DFT results

PBE run on D022 Mn3Ga (I4/mmm) finished: net magnetic moment μ = 0.43 μB/atom [experimental value: saturation moment per atom 0.26 μB (D022)]
PBE+D3(BJ) run on ordered W0.5Mo0.5Se2 (P-6m2), +1.2% (0001) biaxial strain finished: (0001) out-of-plane strain = -0.462 %
MEAM (force field) run on 3C-SiC finished: E − E(P63mc, form 1) = -4.27 meV atom⁻¹
LDA run on WTi3O8 (C2/m), +2.25% (010) biaxial strain (remark: doubtful) finished: cell volume per atom = 10.6 Å³/atom